Q: What does SevenNet-0 (machine-learned potential) give for AuAsTe2 [P3m1] (remark: doubtful: it relaxed to a cell whose proportions differ from the given one's by over 8%)?
A: The elastic constant C11 is 43.39 GPa, the elastic constant C12 is 51.12 GPa, the elastic constant C13 is 29.78 GPa, the elastic constant C33 is 29.49 GPa and the elastic constant C44 is 7.27 GPa.

Task: estimate the PET-MAD-S 1.6 (machine-learned potential) result for BaZn2PAs [P4mm].
Answer: elastic constant C11 82.73 GPa, elastic constant C12 17.73 GPa, elastic constant C13 31.11 GPa, elastic constant C33 78.35 GPa and elastic constant C44 -28.72 GPa

Task: estimate the PET-MAD-S 1.6 (machine-learned potential) result for Cs2ZrF4Br2 [P4/mmm].
Answer: elastic constant C11 69.68 GPa, elastic constant C12 19.17 GPa, elastic constant C13 9.73 GPa, elastic constant C33 22.02 GPa and elastic constant C44 10.27 GPa

Task: estimate the DFT (PBEsol) result for cubic Ag2O [Pn-3m] (remark: doubtful).
Answer: elastic constant C11 88.71 GPa and elastic constant C12 86.95 GPa

Q: What does DFT (PBEsol) give for WSiO4 [F-43m] (remark: doubtful: the cell is unstable against strain in DFT)?
A: The elastic constant C11 is 75.26 GPa, the elastic constant C12 is 142.2 GPa and the elastic constant C44 is 11.66 GPa.

Q: What does DFT (PBEsol) give for Ca2ZnP2 [I4/mmm]?
A: The elastic constant C11 is 91.36 GPa, the elastic constant C12 is 31.18 GPa, the elastic constant C13 is 9.27 GPa, the elastic constant C33 is 113.9 GPa and the elastic constant C44 is -2.43 GPa.

Task: estimate the MACE-MPA-0 (machine-learned potential) result for B2 NbRu (remark: doubtful: the cell is unstable against strain in DFT).
Answer: elastic constant C11 137.2 GPa, elastic constant C12 216.6 GPa and elastic constant C44 34.83 GPa

Q: What does PET-MAD-S 1.6 (machine-learned potential) give for sodium bromide (NaBr) [Pm-3m]?
A: The elastic constant C11 is 73.01 GPa, the elastic constant C12 is -0.75 GPa and the elastic constant C44 is -3.44 GPa.

Task: estimate the PET-MAD-S 1.6 (machine-learned potential) result for Li4CuInSn2 [R-3m].
Answer: elastic constant C11 91.85 GPa, elastic constant C12 23.25 GPa, elastic constant C13 6.95 GPa, elastic constant C33 110.4 GPa and elastic constant C44 7.31 GPa

Q: What does SevenNet-l3i5+D3(BJ) (machine-learned potential) give for RbNaO8I2 [R-3m]?
A: The elastic constant C11 is 30.74 GPa, the elastic constant C12 is 8.22 GPa, the elastic constant C13 is 6.77 GPa, the elastic constant C33 is 52.45 GPa and the elastic constant C44 is 0.68 GPa.

Task: estimate the vdW-DF-C09 result for the W-Rh compound WRh [Pm-3m] (remark: doubtful: the cell is unstable against strain in DFT).
Answer: elastic constant C11 46.66 GPa, elastic constant C12 435.7 GPa and elastic constant C44 90.14 GPa

Q: What does PET-OMat-S (machine-learned potential) give for MgGeSi2P4 [I-4]?
A: The elastic constant C11 is 115.8 GPa, the elastic constant C12 is 59.32 GPa, the elastic constant C13 is 44.84 GPa, the elastic constant C33 is 52.27 GPa and the elastic constant C44 is 23.84 GPa.

Task: estimate the MACE-MPA-0 (machine-learned potential) result for tantalum germanide (TaGe) [F-43m] (remark: doubtful: the cell is unstable against strain in DFT).
Answer: elastic constant C11 81.39 GPa, elastic constant C12 73.50 GPa and elastic constant C44 -26.12 GPa

Q: What does PET-OMAD-S+D3(BJ) (machine-learned potential) give for BiGaSe2Te [R3m]?
A: The elastic constant C11 is 60.13 GPa, the elastic constant C12 is 56.74 GPa, the elastic constant C13 is 36.93 GPa, the elastic constant C33 is 67.65 GPa and the elastic constant C44 is -3.98 GPa.

Q: What does DFT (PBEsol) give for tungsten arsenide (WAs) [P63mc] (remark: doubtful: the cell is unstable against strain in DFT)?
A: The elastic constant C11 is 112.2 GPa, the elastic constant C12 is 217.1 GPa, the elastic constant C13 is 147.3 GPa, the elastic constant C33 is 430.5 GPa and the elastic constant C44 is 13.12 GPa.

Q: What does DFT (PBEsol) give for potassium sodium gold oxide (KNa2AuO2) [I4mm]?
A: The elastic constant C11 is 73.58 GPa, the elastic constant C12 is 16.46 GPa, the elastic constant C13 is 35.26 GPa, the elastic constant C33 is 52.91 GPa and the elastic constant C44 is -0.34 GPa.